Computed values

N in place of O in the a-Al2O3 stack between Mo(110) electrodes, with an added 6.2 O/nm², interface 1, a-Al2O3 side, 9.0 Å from the electrode's surface plane, site bonded to 3 Al, 8.9×10¹³ /cm² / DFT-HSE06 (remark: one site in one model) / defect charge state with EF aligned to the electrode Fermi level: -1 e / defect-induced gain in Bader electrons of the electrode: -0.46 / d_min of the N atom (bond to Al): 1.74 Å / nitrogen Bader charge: -2.39 e
diamond-cubic Ge (space group Fd-3m), interstitial Br, in the lowest form on its migration path / DFT-PBEsol (remark: the same calculation in r2SCAN missed its lab check) / relaxation volume of the defect with charge +1, electron chemical potential at the VBM: 30.8 Å^3 / relaxation volume at charge +1, Fermi level at the bottom of the conduction band: 37.9 Å^3
gaseous YH(OMe)2, name: hydridodimethoxoyttrium / binary-encounter-Bethe (BEB) theory on Hartree-Fock orbitals with an ωB97M-V threshold (remark: not checked against measurements; Hartree-Fock's electronic state may differ from DFT's) / total electron ionization cross section at 70 eV: 13.3 Å² / total electron ionization cross section at 100 eV: 13.2 Å² / total electron ionization cross section at 200 eV: 10.7 Å² / total electron ionization cross section at 500 eV: 6.42 Å² / total electron ionization cross section at 1000 eV: 3.93 Å²
gas-phase ion-pair formation e⁻ + S2 → S⁺ + S⁻ + e⁻, parent molecule: disulfur / r²SCAN-D4//ωB97X-D3(BJ) (remark: not checked against measurements) / thermodynamic threshold (T = 0 K): 13.00 eV
polar orthorhombic (Pca21) ZrO2 with Co on 3.12% of the cation sites and compensating vacancies on 1.56% of the O sites, stress-free, one quasi-random Zr31CoO63 cell, single domain, axis 1 the long one and 3 along the polarization as counted from fluorite / DFT-PBEsol (remark: not checked against measurements) / piezoelectric coefficient d33: -2.3 pm/V / piezoelectric coefficient d31: -2.4 pm/V / piezoelectric coefficient d32: -3.6 pm/V / piezoelectric coefficient d15: -3.4 pm/V / piezoelectric coefficient d24: 9.8 pm/V / substrate-clamped piezoelectric response d33,f along c: -4.20 pm/V
amorphous MoO3 with 4.1 OH/nm² (model of the native oxide on Mo), reaction [C4H9S]* + HfCl4 → Cl* + [C4H9S]HfCl3 at a full inhibitor layer of butanethiol (bound by BuSH + OH* → C4H9S* + H2O; 4.1 per nm²), A = 1.46 nm², P = 10 Pa / transition-state theory on HSE06-D3(BJ)//r²SCAN+rVV10 (remark: not checked against measurements; from a constrained structure, not a true saddle; one patch of a glass that a learned potential made; the products lie above the transition state; the separated products may be too high; with estimated vibrations) / log10 of the site-normalised net rate (s⁻¹) at 150 °C, parallel reactions not considered: -14.5 / log10 of the site-normalised net rate (s⁻¹) at 250 °C, parallel reactions not considered: -11.9 / log10 of the site-normalised net rate (s⁻¹) at 350 °C, parallel reactions not considered: -10.1
the reaction HCl* + O* → OH* + Cl* on Co/Si-terminated CoSi2(110) / harmonic transition-state theory on optB88-vdW//rev-vdW-DF2 (remark: the same calculation in rev-vdW-DF2 missed its lab check on barriers; a lower minimum lies just before the saddle) / lg(kf/s⁻¹) at 200 °C, site-normalised, unit coverages: 13.0 / lg(kf/s⁻¹) at 300 °C, site-normalised, unit coverages: 13.0 / lg(kf/s⁻¹) at 400 °C, site-normalised, unit coverages: 12.7
CCHCHCHC(C)CHC adsorbed on Ru(0001) precovered with 2.0 CN per nm², 1.02 nm² cell / rev-vdW-DF2 / sum of net atomic Bader charges over the adsorbate: -1.38 e / adsorption-induced work function change: -0.67 eV / top harmonic vibrational frequency of the adsorbed species: 3065 cm-1
amorphous In-Zn oxide (In:Zn = 1:2), O atom (neighbours Zn at 2.02 Å (which has 4 O), In at 2.09 Å (6 O), In at 2.11 Å (4 O), Zn at 2.15 Å (5 O); 2.71 Å from the defect) at an O vacancy (charge +1; the missing O was bonded to 4 In; nearest metals In at 1.9 Å, In at 2.1 Å, In at 2.5 Å, Zn at 2.9 Å and In at 2.9 Å) / LAK on r²SCAN geometries (remark: not checked against measurements; a learned potential made the glass; it may ionize in a larger cell; this form is never the stable one in HSE06) / ¹⁷O isotropic hyperfine coupling constant: -60.8 MHz / principal ¹⁷O hyperfine coupling constant of smallest magnitude: -50.7 MHz / ¹⁷O hyperfine tensor eigenvalue of second-largest magnitude: -51.0 MHz / principal ¹⁷O HFCC (largest in magnitude): -80.7 MHz
the gas-phase protolysis IrF6 + CH3OH → Ir(CH3O)F5 + HF / ωB97X-D3(BJ) / activation entropy at 298 K and 1 bar (from separated reactants, quartet path): -118.3 J/(mol K) / zero-point contribution to the activation enthalpy (from separated reactants, quartet path): -11.3 kJ/mol
Ne–Na pair (neutral atoms, isolated), for the lowest-energy unrestricted determinant found / scalar-relativistic PBE0 (remark: unlike r2SCAN's) / net unpaired electron count at an internuclear distance of 0.5 Å: 1
amorphous In-Ga-Zn oxide (In:Ga:Zn = 1:1:4), Zn atom (bonded to 4 O; 3.29 Å from the defect) at interstitial H (charge +1; as a hydroxyl; nearest metals Ga at 2.5 Å, Zn at 2.5 Å, Zn at 2.6 Å, Zn at 2.7 Å and In at 2.8 Å) / DFT-r2SCAN (remark: such values missed their lab check; a learned potential made the glass) / ⁶⁷Zn quadrupolar coupling constant C_Q: 19.3 MHz / ηQ: 0.68
NiAl intermetallic (space group Pm-3m), freestanding 1.07 nm thick membrane with (111) surface orientation, made, 13 atomic layers, Al-terminated on both sides, ordered F adlayer of 7.1 atoms/nm² on the top surface, T = 300 K, transport along [1-21] / DFT-r2SCAN (remark: not checked against measurements) / width-normalized ballistic conductance at ΔEF = -0.2 eV: 10.8 G₀/nm / width-normalized ballistic conductance at ΔEF = -0.1 eV: 8.93 G₀/nm / width-normalized ballistic conductance at ΔEF = +0.1 eV: 10.2 G₀/nm / width-normalized ballistic conductance at ΔEF = +0.2 eV: 9.53 G₀/nm
interstitial O in a-InGaZnO4 at a reduced density of 4.75 g/cm³, at a site where it rests at charge 0 as a peroxide ion, with O bonded to Ga at 1.84 Å, and O bonded to Zn at 1.90 Å, In at 2.18 Å / DFT-HSE06 (remark: a learned potential made the glass; not checked against measurements, and a related check on crystals missed; one site in one model) / charge-state transition level (0/−2) referenced to the VBM: 1.66 eV
amorphous In-Zn mixed oxide with a molar In-to-Zn ratio of 1:1, O atom (bonded to 3 In and 1 Zn; to 2 In and 2 Zn without the defect; 3.47 Å from the defect) at an O vacancy (charge 0; the missing O was bonded to 2 In and 1 Zn; nearest metals In at 1.7 Å, Zn at 2.0 Å, In at 2.2 Å, In at 3.1 Å and Zn at 3.8 Å) / DFT-r2SCAN (remark: such values missed their lab check; a learned potential made the glass) / NQCC C_Q for ¹⁷O: -1.92 MHz / ηQ: 0.28
gaseous TiCl3(OtBu)⁺, doublet, cation of: (tert-butoxo)trichlorotitanium / ωB97X-D3(BJ) (remark: the ion is at best metastable) / Hirshfeld charge q(Ti): 0.53 e / algebraically smallest Hirshfeld charge of an individual chlorine atom: -0.05 e / maximum Hirshfeld partial charge among the Cl atoms: -0.03 e / Hirshfeld charge on the tert-butoxide ligand: 0.59 e / Hirshfeld Nα − Nβ for the Ti atom: 0.01 / least positive Hirshfeld spin population of any chlorine atom: 0.00
α-quartz SiO2 (space group P3221), nearest-neighbor N(O)–V(O) pair, ground-state structure at each charge state q / DFT-HSE06 (remark: not checked against measurements) / ∂E^f/∂ε_biax, (001) plane, tensile ε > 0, q = -1, EF = VBM: -1 meV/% / lowest slope of formation energy vs. tensile strain among defect orientations, uniaxial stress along [100], charge -1, Fermi level at the valence band maximum: -28 meV/% / max. dE_f/dε over orientations (uniaxial stress ∥ [100], tensile ε > 0, q = -1, EF = E_VBM): 37 meV/%
amorphous In-Ga mixed oxide with a molar In-to-Ga ratio of 1:2, O atom (bonded to 1 In and 2 Ga; 3.11 Å from the defect) at an O vacancy holding one H (charge +1; as H on metal; the missing O was bonded to 4 Ga; nearest metals Ga at 1.8 Å, Ga at 2.0 Å, Ga at 2.2 Å, Ga at 2.2 Å and Ga at 3.3 Å) / HSE06 on r²SCAN geometries (remark: such values missed their lab check; a learned potential made the glass) / NQCC C_Q for ¹⁷O: 5.64 MHz
electron-impact fragmentation of TiF4(AsH3) gas into the cation TiF3(AsH3)⁺ and the atomic anion F⁻ / r²SCAN-D4//ωB97X-D3(BJ) (remark: not checked against measurements) / thermodynamic threshold (T = 0 K): 9.62 eV
surface step CHCHCCHC* + O* → CCHCCHC* + OH* on the (111) face of nickel / optB88-vdW//rev-vdW-DF2 (remark: not checked against measurements) / ΔrE for separately adsorbed species: 0.35 eV
ethylenediamine-assisted hydrolysis of the Si–N bond in the silicon nitride cluster model SiF3-NHSiH3 in aqueous solution, 3 additional explicit water molecules, 1 M etchant, associative mechanism / ωB97M-V/SMD//B3LYP-D4 (remark: this method missed its lab check; another path, with a much lower barrier, may be taken instead; ωB97M-V's Si-N barriers are far below those from measured etch rates) / ΔG‡ component at 25 °C from the electronic energy in vacuum: 8.1 kJ/mol / ΔΔG‡_solv (continuum model, 25 °C): 50.3 kJ/mol / zero-point energy contribution to the Gibbs free energy of activation at 25 °C: -11.0 kJ/mol / thermal enthalpy part of the Gibbs energy barrier at 25 °C: -3.0 kJ/mol / entropy correction (-TΔS) to the Gibbs activation energy at 25 °C: 4.7 kJ/mol
Zr at the Σ9 (221)[1-10] symmetric tilt grain boundary in bcc Mo, one solute atom per 0.89 nm² / DFT-r2SCAN (remark: only its sign was checked against measurements) / Rice-Wang change in cleavage work per impurity atom (negative when embrittling), impurity left in place on cleavage: 0.38 eV / ΔW_sep (solute at its as-cleaved surface site): 0.07 J/m2
gas-phase dissociative electron attachment e⁻ + ZnMe2(NH3) → ZnMe(NH3) + CH3⁻ / CCSD(T)//ωB97X-D3(BJ) (remark: not checked against measurements) / thermodynamic threshold (T = 0 K): 3.20 eV
gas-phase dissociative ionization e⁻ + Ta(NtBu)(NEtMe) → Ta(NtBu)⁺ + NEtMe + 2 e⁻ / B2GP-PLYP-D3(BJ)//ωB97X-D3(BJ) (remark: not checked against measurements; a ground state's spin is unsure) / thermodynamic threshold (T = 0 K): 10.63 eV